Computed values

compound, space group, method, remark, B/G ratio, longitudinal elastic wave velocity (vl) [km s⁻¹], sound velocity vT (shear mode) [km s⁻¹], average speed of sound [km s⁻¹], ΘD [K], minimum phonon thermal conductivity [W/(m·K)]
doubly ordered perovskite NaYNiWO6, -, r²SCAN+U, -, 2.08, 6.11, 3.30, 3.69, 489, 1.4
Cu7Ag, "C2/m, monoclinic", r2SCAN, "metallic, and in good metals electrons carry most of the heat", 2.94, 4.85, 2.34, 2.64, 341, 1.0
La6C2N, C2/m, r²SCAN+rVV10, "metallic, and in good metals electrons carry most of the heat", 3.27, 3.00, 1.40, 1.57, 156, 0.36
Ir2Ga, "P2/m, monoclinic", r2SCAN, "metallic, and in good metals electrons carry most of the heat", 2.28, 5.02, 2.64, 2.95, 364, 0.98